Simulation summary

[PBEsol] ZrHfO4 in I4_1/a (remark: doubtful: it includes the strain energy of another functional's geometry): excess enthalpy over a mechanical mixture of P42/nmc ZrO2 and P42/nmc HfO2 = 0.436 meV per atom